## Pd3Mo in Pmm2
PET-OMAD-S (machine-learned potential) results
cell volume per atom: 14.6 Å3/atom

## ordered YCoSi0.75Ge0.25 in I4mm
PET-OMat-S (machine-learned potential) results
cell volume per atom: 17.6 Å3/atom